Calculated properties

PBEsol gives PdPtSi (space group F-43m, #216) a heat of formation of -0.72 eV atom⁻¹.